Calculations on a pair made of an O vacancy and substitutional Nb on the Hf site (VO–NbHf) in monoclinic HfO2 (P2_1/c, monoclinic) (charge -3, spin 1, on the O site with 3 Hf at a mean 2.08 Å, about C1 symmetry, nucleus: O with 2 Hf at 1.99 to 2.06 Å and 1 Nb at 2.10 Å, 2.1 Å from the atom with the most spin) with r2SCAN on HSE06 geometries (remark: the ground state is unsure) yield a ¹⁷O quadrupole coupling constant of -1.08 MHz and a local spin population from Voronoi analysis of 0.081 electrons.

Calculations on a pair made of substitutional Mg on the Al site and substitutional Hf on the Al site (MgAl–HfAl) in theta-Al2O3 (charge +1, spin 1/2, on the Al site with 6 O at a mean 1.93 Å and the Al site with 6 O at a mean 1.93 Å, about C1 symmetry, nucleus: O with 3 Al at 1.76 to 1.89 Å, 2.93 Å from the atom with the most spin) with r2SCAN on HSE06 geometries (remark: HSE06, which gave the structure, may spread the hole too far) yield a ¹⁷O quadrupole coupling constant of 1.88 MHz and a local spin population from Voronoi analysis of 0.058 electrons.

Calculations on a pair made of substitutional N on the O site and substitutional Ga on the Zr site (NO–GaZr) in baddeleyite (ZrO2) (charge -1, spin 1/2, on the O site with 3 Zr at a mean 2.09 Å, about C1 symmetry, nucleus: O with 4 Zr at 2.13 to 2.30 Å, 3.06 Å from the atom with the most spin) with r2SCAN on HSE06 geometries (remark: this charge is never the stable one) yield a ¹⁷O quadrupole coupling constant of -0.74 MHz and a local spin population from Voronoi analysis of 0.013 electrons.

Calculations on a pair made of substitutional W on the Hf site and substitutional Mg on the Hf site (WHf–MgHf) in ordered Hf0.5Zr0.5O2 (Pc, monoclinic) (polar orthorhombic phase, Hf and Zr in alternate (001) planes, charge -2, spin 1, about C1 symmetry, nucleus: O with 1 W at 2.09 Å, 2 Zr at 2.16 to 2.25 Å and 1 Hf at 2.24 Å, 2.09 Å from the atom with the most spin) with r2SCAN on HSE06 geometries (remark: the sign means little, as η is near 1) yield a ¹⁷O quadrupole coupling constant of 1.50 MHz.